compound & space group & system & method & remark & result \\
\hline
Mo$_{2}$Re$_{2}$S$_{7}$Se & P3m1 & pressure: 1.5 GPa & HSE12s+SOC & - & DOS within ~0.4 eV of E$_{F}$ 0.306 states/eV per atom \\
Mn4Co8ZnIn3 & Pm-3m & +0.5% biaxial strain in the (110) plane & HSE06 hybrid DFT & - & DOS within ~0.4 eV of E$_{F}$ 0.442 states/eV per atom; spin polarization near the Fermi level -51.93 %; largest local spin magnetic moment μ$_{spin}$ 3.939 μB \\
In$_{5}$Zn & Pmma & - & DFT-LDA & - & DOS within ~0.4 eV of E$_{F}$ 0.425 states/eV per atom \\
La$_{5}$ZnPb$_{3}$ & P6$_{3}$/mcm & under biaxial strain of -1.6% in the (0001) plane & r²SCAN+rVV10 & - & DOS within ~0.4 eV of E$_{F}$ 1.021 states/eV per atom; E$_{strained}$ − E$_{unstrained}$ 6.167 meV atom⁻¹; half-trace of the in-plane stress tensor (compression negative) -1.955 GPa \\
Ti6ZnSn & P4/mmm & - & DFT (PBEsol) & - & DOS within ~0.4 eV of E$_{F}$ 1.286 states/eV per atom \\
AlGaB$_{4}$ & Immm & - & r2SCAN meta-GGA & - & DOS within ~0.4 eV of E$_{F}$ 0.130 states/eV per atom \\
ZrMoSi$_{2}$C$_{4}$ & P3m1 & P3m1 ordered phase, 30% dissimilar pairs & HSE06 hybrid DFT & doubtful: the average over energy may be far from the value at the Fermi level itself, and can even change the other way & DOS within ~0.4 eV of E$_{F}$ 0.226 states/eV per atom \\
Cu$_{4}$Ag$_{2}$Al$_{9}$ & C2/m & under uniaxial strain of +0.75% in the [010] direction & N12 & - & DOS within ~0.4 eV of E$_{F}$ 0.328 states/eV per atom; E$_{strained}$ − E$_{unstrained}$ 0.236 meV atom⁻¹; σ$_{uniaxial}$ (tensile > 0) 0.989 GPa \\
lutetium dodecaboride & Fm$\bar{3}$m & keeping the NpB$_{12}$ lattice & DFT (PBEsol) & doubtful & DOS within ~0.4 eV of E$_{F}$ 0.074 states/eV per atom \\
Co$_{2}$CuPtTi$_{2}$Si$_{6}$ & Pm & - & r2SCAN meta-GGA & doubtful: the cells may differ in a second way, such as a distortion that only some of them made, so their differences needn't come from the stated change & DOS within ~0.4 eV of E$_{F}$ 0.611 states/eV per atom \\
Pt$_{4}$ZnO$_{8}$ & R$\bar{3}$m & keeping the Ni$_{4}$ZnO$_{8}$ lattice & r2SCAN meta-GGA & - & DOS within ~0.4 eV of E$_{F}$ 0.484 states/eV per atom \\
CrTa$_{4}$NbB$_{6}$ & P2/m & - & HISS & - & DOS within ~0.4 eV of E$_{F}$ 0.192 states/eV per atom \\
Hf8Ni4As3P & Cm & +0.75% biaxial strain in the (001) plane & DFT (PBEsol) & - & DOS within ~0.4 eV of E$_{F}$ 0.673 states/eV per atom; E$_{strained}$ − E$_{unstrained}$ 1.765 meV atom⁻¹; half-trace of the in-plane stress tensor (compression negative) 2.140 GPa \\
Co$_{4}$Ga & I4/m & AFM, alternating (001) planes & HSE06 hybrid DFT & - & DOS within ~0.4 eV of E$_{F}$ 0.298 states/eV per atom; largest local spin magnetic moment μ$_{spin}$ 1.736 μB \\
HfZr$_{2}$NbTe$_{8}$ & P2/m & - & rVV10 & - & DOS within ~0.4 eV of E$_{F}$ 0.492 states/eV per atom; shear modulus (VRH average) 20.56 GPa; E$_{VRH}$ 50.61 GPa; Poisson's ratio ν$_{H}$ in the Hill approximation 0.231 \\
LaY$_{5}$Bi$_{6}$ & C2/m & under uniaxial strain of -1.6% in the [100] direction & r2SCAN meta-GGA & - & DOS within ~0.4 eV of E$_{F}$ 0.125 states/eV per atom; E$_{strained}$ − E$_{unstrained}$ 1.943 meV atom⁻¹; σ$_{uniaxial}$ (tensile > 0) -1.164 GPa \\